B3LYP-D4/C-PCM with no outer waters gives the aqueous species CrOF$_{4}$(OH)⁻ (singlet state, octahedral geometry) a highest ν$_{harm}$ of 3630 cm-1.

LC-ωPBE-D3(BJ)/SMD//B3LYP-D4 with no outer waters gives the aqueous conversion of [Y(C2H5O7P2)(OH)(H2O)6]⁻ (dodecahedral, singlet, ligand bound by 1 phosphoryl O, protonated at alcohol O and phosphoryl O) to [Y(C2H5O7P2)(OH)(H2O)4]⁻ (dodecahedral, singlet, ligand bound by 3 phosphoryl O, protonated at alcohol O and phosphoryl O) (balanced by liquid water; ligand, in any protonation state: 1-hydroxyethane-1,1-diphosphonate) (remark: not checked against measurements) a ΔG° at 25 °C of -24.5 kJ/mol.

CCSD(T)//PBE0-D3(BJ) gives the gas-phase reaction Sn(iBu)Cl3 → SnCl3 + iBu a bond strength as the dissociation enthalpy at T = 298 K of 287.6 kJ/mol.

rev-vdW-DF2 gives the reaction COH* → CO* + H* on Rh(111) (remark: this method missed its lab check) an intrinsic activation energy of the surface step, from the adsorbed reactant of 0.99 eV.

LAK predicts that HfRhGe (space group Pnma) (r2SCAN structure, axes b < a < c) has a ρ₀λ product along a (constant mean free path approximation) of 21.8 ×10⁻¹⁶ Ω m², a (ρ₀λ)_b, constant mean free path of 15.7 ×10⁻¹⁶ Ω m², a product of bulk resistivity and electron mean free path for current along c, with constant mean free path of 14.2 ×10⁻¹⁶ Ω m² and a ratio λ/⟨σ⟩ of mean free path to direction-averaged conductivity (constant λ) of 16.6 ×10⁻¹⁶ Ω m².

r2SCAN ΔSCF on r2SCAN+rVV10 geometries gives a surface Ta atom (bonded to 5 N, and to F of the adsorbate; 0.5 Å below the adsorbate-free surface's top heavy atom) beside reacted HF (split into F (on Ta) and H (on Ta)) on bare cubic TaN(100), distorted (coverage 0.65 per nm²) (remark: its lab check passed, but had no case like this; the thin slab distorts; the surface is metastable, as it has a lower form; the slab is probably too thin, so it may be 0.4 eV off; its calibration, in a metal, may not carry over; other products may be lower) a binding energy of the Ta 4f7/2 photoemission line (zero at the Fermi level, calibrated using one measured line) of 24.35 eV.

CCSD(T)//ωB97X-D3(BJ) predicts that the gas-phase dissociative ionization e⁻ + SiMe2(NHMe) → SiMe2 + NHMe⁺ (rearranged) + 2 e⁻ (remark: not checked against measurements) has a thermochemical threshold E$_{th}$(0 K) of 9.10 eV.

DFT-r2SCAN gives an O vacancy (charge +1; the missing O was bonded to 1 In and 2 Ga; nearest metals Ga at 1.9 Å, In at 2.2 Å, Ga at 2.6 Å, Zn at 3.2 Å and Zn at 3.3 Å) in amorphous InGaZnO$_{4}$ with a low mass density of 4.75 g cm⁻³ (remark: not checked against measurements; a learned potential made the glass; this form is never the stable one in HSE06) an rms EPR linewidth ΔB$_{rms}$ (whole pattern, In, Ga and H hyperfine structure) of 115.6 mT, an rms width of the whole ESR spectrum from In, Ga and H hyperfine coupling with the dominant nucleus omitted of 52.2 mT and a normalized participation ratio of the spin density (~170-atom cell) of 0.054.